Calculated properties

[PBEsol] F1 Lu1 O3 Se1 (space group P21/m): lowest optical phonon at the zone centre (negative if imaginary) = 47.05 cm⁻¹
[PET-OMAD-S (machine-learned potential)] Ge1 S2 Sc3 (space group P-3m1): lowest optical phonon at the zone centre (negative if imaginary) = 136.9 cm⁻¹
[r2SCAN] double perovskite Sr2AlTaO6, -2.4% uniaxial deformation along [001]: lowest optical phonon at the zone centre (negative if imaginary) = -34.70 cm⁻¹
[HISS] Cs1 O3 Rb1 Sn2 (space group R-3m), -0.8% biaxial strain parallel to (10-10): lowest optical phonon at the zone centre (negative if imaginary) = 49.30 cm⁻¹
[SevenNet-0 (machine-learned potential)] Y3Zn2Si (space group P4/mmm), on the lattice of Y3Zn2Ga: lowest optical phonon at the zone centre (negative if imaginary) = 46.46 cm⁻¹
[SOGGA11] MgCdHg2Se4 (space group I-42m): lowest optical phonon at the zone centre (negative if imaginary) = 28.09 cm⁻¹
[MACE-MPA-0 (machine-learned potential)] O5 Sc2 Sr3 Te1 (space group P4/mmm): lowest optical phonon at the zone centre (negative if imaginary) = -68.08 cm⁻¹
[N12] Ga1 Ir2 Zn1 (space group Fm-3m), in the ZnCo2Ga lattice: lowest optical phonon at the zone centre (negative if imaginary) = 204.6 cm⁻¹
[LDA] Ag1 Al2 Cu1 Te4 (space group I-42m): lowest optical phonon at the zone centre (negative if imaginary) = 47.58 cm⁻¹
[r2SCAN] Al2 Ge1 Te1 (space group I-42d): lowest optical phonon at the zone centre (negative if imaginary) = 77.83 cm⁻¹, mean lattice thermal conductivity at 300 K = 22.62 W/(m K), lattice thermal conductivity across the c axis at 300 K = 22.80 W/(m K), lattice thermal conductivity along the c axis at 300 K = 22.24 W/(m K), mean lattice thermal conductivity at 300 K with a single isotope of each element = 23.86 W/(m K)
[MACE-MPA-0+D3(BJ) (machine-learned potential)] Br6 Lu1 Sb1 (space group C2): lowest optical phonon at the zone centre (negative if imaginary) = 38.42 cm⁻¹
[r2SCAN] CaO (space group P63/mmc): lowest optical phonon at the zone centre (negative if imaginary) = 183.7 cm⁻¹
[HSE12] Ge1 Sc3 Se2 (space group Immm), -3% uniaxial deformation along [100]: lowest optical phonon at the zone centre (negative if imaginary) = 109.8 cm⁻¹
[PBEsol] C1 Si1 Ta2 (space group Pmn21): lowest optical phonon at the zone centre (negative if imaginary) = 97.46 cm⁻¹, electron-phonon coupling constant λ = 0.395, electrons' mean free path at 300 K = 5.923 nm
[PBEsol] Ti1 V4 W1 (space group F-43m), +1% biaxial strain parallel to (001): lowest optical phonon at the zone centre (negative if imaginary) = 153.5 cm⁻¹
[PBEsol] Cu1 Ga1 Hg2 Se4 (space group I-4): lowest optical phonon at the zone centre (negative if imaginary) = 29.66 cm⁻¹, mean lattice thermal conductivity at 300 K = 1.594 W/(m K), lattice thermal conductivity across the c axis at 300 K = 1.643 W/(m K), lattice thermal conductivity along the c axis at 300 K = 1.497 W/(m K), mean lattice thermal conductivity at 300 K with a single isotope of each element = 1.599 W/(m K)